Simulation summary

| compound | space group | functional | result |
|---|---|---|---|
| Na4NbO4 | P2/c | r²SCAN | transparency bandwidth above the lowest plasmon energy 2.95 eV; hyperbolic window width ΔE 1.40 eV; C* (CIE L*C*h) 10; L* 27; redness (a*) 7; b* (yellowness/blueness) -7 |
| Rb11Ag3O5 | C2/m | r²SCAN+rVV10 | transparency bandwidth above the lowest plasmon energy 0.95 eV; hyperbolic window width ΔE 0.79 eV; C* (CIE L*C*h) 10; L* 32; redness (a*) 1; b* (yellowness/blueness) -10 |
| K2C8Br | R-3m | r²SCAN | transparency bandwidth above the lowest plasmon energy 1.32 eV; hyperbolic window width ΔE 1.45 eV; C* (CIE L*C*h) 63; L* 47; redness (a*) 48; b* (yellowness/blueness) 42 |
| Er4HfAs2Se2S | Immm | r²SCAN+rVV10 | transparency bandwidth above the lowest plasmon energy 0.00 eV; hyperbolic window width ΔE 0.00 eV; C* (CIE L*C*h) 30; L* 60; redness (a*) 24; b* (yellowness/blueness) 17 |
| GaHfN2 | P3m1 | r²SCAN+rVV10 | transparency bandwidth above the lowest plasmon energy 0.00 eV; hyperbolic window width ΔE 0.62 eV; C* (CIE L*C*h) 42; L* 73; redness (a*) -5; b* (yellowness/blueness) 41 |
| CaLaSiI3 | P-3m1 | r²SCAN | transparency bandwidth above the lowest plasmon energy 0.00 eV; hyperbolic window width ΔE 0.73 eV; C* (CIE L*C*h) 5; L* 45; redness (a*) 2; b* (yellowness/blueness) -4 |
| Rb3Cu5Se5 | P4/nmm | r²SCAN+rVV10 | transparency bandwidth above the lowest plasmon energy 0.58 eV; hyperbolic window width ΔE 0.17 eV; C* (CIE L*C*h) 7; L* 52; redness (a*) 0.00; b* (yellowness/blueness) 7 |
| Y5ZrN4F4 | R-3m | r²SCAN+D4 | transparency bandwidth above the lowest plasmon energy 0.00 eV; hyperbolic window width ΔE 1.48 eV; C* (CIE L*C*h) 12; L* 69; redness (a*) -3; b* (yellowness/blueness) 11 |
| Ti3Nb3W2O16 | C2 | r²SCAN | transparency bandwidth above the lowest plasmon energy 0.00 eV; hyperbolic window width ΔE 0.11 eV; C* (CIE L*C*h) 12; L* 48; redness (a*) 1; b* (yellowness/blueness) -11 |
| BaSr2BiF4 | P4mm | r²SCAN | transparency bandwidth above the lowest plasmon energy 1.38 eV; hyperbolic window width ΔE 1.81 eV; C* (CIE L*C*h) 54; L* 54; redness (a*) 39; b* (yellowness/blueness) 37 |
| Zn6ScHfN6 | P-3m1 | r²SCAN | transparency bandwidth above the lowest plasmon energy 0.00 eV; hyperbolic window width ΔE 0.13 eV; C* (CIE L*C*h) 6; L* 51; redness (a*) 2; b* (yellowness/blueness) -6 |
| Na5Li2Te2 | P4/nmm | r²SCAN | transparency bandwidth above the lowest plasmon energy 1.73 eV; hyperbolic window width ΔE 0.47 eV; C* (CIE L*C*h) 52; L* 48; redness (a*) 30; b* (yellowness/blueness) 43 |
| CaZr2N3 | P-3m1 | r²SCAN | transparency bandwidth above the lowest plasmon energy 0.00 eV; hyperbolic window width ΔE 0.24 eV; C* (CIE L*C*h) 24; L* 43; redness (a*) 16; b* (yellowness/blueness) -18 |
| Ca4BiSb3 | Pm-3m | r²SCAN | transparency bandwidth above the lowest plasmon energy 0.00 eV; hyperbolic window width ΔE 0.00 eV; C* (CIE L*C*h) 40; L* 58; redness (a*) 37; b* (yellowness/blueness) 15 |
| Mg4Pd3CuGeSb3 | R3m | r²SCAN+rVV10 | transparency bandwidth above the lowest plasmon energy 0.00 eV; hyperbolic window width ΔE 0.00 eV; C* (CIE L*C*h) 50; L* 53; redness (a*) 49; b* (yellowness/blueness) -12 |
| Be12SiB6 | Cm | r²SCAN | transparency bandwidth above the lowest plasmon energy 0.00 eV; hyperbolic window width ΔE 0.00 eV; C* (CIE L*C*h) 50; L* 55; redness (a*) 48; b* (yellowness/blueness) 13 |
| Li2CdAl | F-43m | r²SCAN | transparency bandwidth above the lowest plasmon energy 0.19 eV; hyperbolic window width ΔE 0.00 eV; C* (CIE L*C*h) 30; L* 59; redness (a*) -6; b* (yellowness/blueness) -30 |
| SrY2B15H2 | I4/mmm | r²SCAN | transparency bandwidth above the lowest plasmon energy 0.53 eV; hyperbolic window width ΔE 0.32 eV; C* (CIE L*C*h) 19; L* 45; redness (a*) -8; b* (yellowness/blueness) -18 |
| CuZnSe2 | R3m | r²SCAN | transparency bandwidth above the lowest plasmon energy 0.59 eV; hyperbolic window width ΔE 0.03 eV; C* (CIE L*C*h) 17; L* 32; redness (a*) 3; b* (yellowness/blueness) -17 |
| Ba7Bi8O24 | R32 | r²SCAN | transparency bandwidth above the lowest plasmon energy 0.00 eV; hyperbolic window width ΔE 0.00 eV; C* (CIE L*C*h) 16; L* 35; redness (a*) -4; b* (yellowness/blueness) -15 |
| Na4Li2GeSbS2 | I4/mmm | r²SCAN | transparency bandwidth above the lowest plasmon energy 0.06 eV; hyperbolic window width ΔE 2.58 eV; C* (CIE L*C*h) 12; L* 81; redness (a*) -3; b* (yellowness/blueness) 12 |
| Mg3VO2N2 | R-3m | r²SCAN | transparency bandwidth above the lowest plasmon energy 0.29 eV; hyperbolic window width ΔE 0.13 eV; C* (CIE L*C*h) 13; L* 49; redness (a*) 2; b* (yellowness/blueness) -13 |
| LaMg2N2 | P-3m1 | r²SCAN | transparency bandwidth above the lowest plasmon energy 0.00 eV; hyperbolic window width ΔE 1.43 eV; C* (CIE L*C*h) 13; L* 48; redness (a*) 8; b* (yellowness/blueness) -11 |
| Sr3FeVReO9 | P3m1 | r²SCAN | transparency bandwidth above the lowest plasmon energy 0.00 eV; C* (CIE L*C*h) 20; L* 33; redness (a*) 3; b* (yellowness/blueness) -20; minimum plasma energy over polarizations 0.12 eV |
| La6Mg2P3S4 | R-3m | r²SCAN+rVV10 | transparency bandwidth above the lowest plasmon energy 0.00 eV; hyperbolic window width ΔE 0.21 eV; C* (CIE L*C*h) 17; L* 44; redness (a*) 3; b* (yellowness/blueness) -16 |
| NaSr2Ta3O9 | P-3c1 | r²SCAN | transparency bandwidth above the lowest plasmon energy 3.07 eV; hyperbolic window width ΔE 0.00 eV; C* (CIE L*C*h) 86; L* 51; redness (a*) 63; b* (yellowness/blueness) 58 |
| Ba3InTa4O12 | Im-3m | r²SCAN | transparency bandwidth above the lowest plasmon energy 2.89 eV; hyperbolic window width ΔE 0.00 eV; C* (CIE L*C*h) 44; L* 24; redness (a*) 41; b* (yellowness/blueness) -14 |
| RaN4 | Pnma | r²SCAN | transparency bandwidth above the lowest plasmon energy 7.23 eV; hyperbolic window width ΔE 0.24 eV; C* (CIE L*C*h) 21; L* 79; redness (a*) 1; b* (yellowness/blueness) 21 |
| LiHfS2 | Fd-3m | r²SCAN | transparency bandwidth above the lowest plasmon energy 1.25 eV; hyperbolic window width ΔE 0.00 eV; C* (CIE L*C*h) 28; L* 32; redness (a*) 14; b* (yellowness/blueness) -24 |
| NaCu3S3 | P63/mmc | r²SCAN | transparency bandwidth above the lowest plasmon energy 0.04 eV; hyperbolic window width ΔE 0.26 eV; C* (CIE L*C*h) 22; L* 48; redness (a*) 21; b* (yellowness/blueness) 6 |
| Y2NBrF | P-3m1 | r²SCAN+D4 | transparency bandwidth above the lowest plasmon energy 0.49 eV; hyperbolic window width ΔE 1.34 eV; C* (CIE L*C*h) 21; L* 47; redness (a*) 21; b* (yellowness/blueness) 3 |
| NaMo3Te3 | P63/m | r²SCAN | transparency bandwidth above the lowest plasmon energy 0.63 eV; hyperbolic window width ΔE 0.29 eV; C* (CIE L*C*h) 4; L* 70; redness (a*) 1; b* (yellowness/blueness) -4 |